RPBE run on Σ9 (221) symmetric tilt boundary about [11̄0] in fcc Cu, with Pb on a Cu site, lead at an areal density of one atom per 0.39 nm² of interface, tensile loading normal to the interface at 0 K, no transverse strain allowed, 80-site bicrystal with a minimum width of 5.1 Å and interfaces 12 Å apart (remark: not checked against measurements; a rearranged structure's, as it gave way in part first, so it may depend much on the loading steps; usually a few % past an instability) finished: peak normal stress σ_max in an ab initio tensile test = 8.4 GPa